First-principles data

Task: estimate the RPBE result for intergranular self-diffusion in fcc rhodium along the (114)[1-10] symmetric tilt boundary (Σ = 9) (remark: the same calculation in r2SCAN missed its lab check).
Answer: vacancy formation energy of Rh 1.24 eV and E^f_SIA (Rh) 2.83 eV